1. α-cristobalite SiO$_{2}$(101) with a single-silanol density of 4.9 nm⁻², band of the Si-O stretch of OH bonded to Si (mixed with the bend of OH bonded to Si; motion of the slab's own bonds; the highest in wavenumber of 3 such; one mode per cell) at the reacting site after the step O-HfBr3* + H → O-HfBr2* + HBr (earlier: HfBr4 binds at O-H and loses Br as HBr), lateral cell size 1.6 nm²: PBEsol (remark: not checked against measurements; the product may have lower forms) surface-normal component of the infrared intensity per cell 5.4 km/mol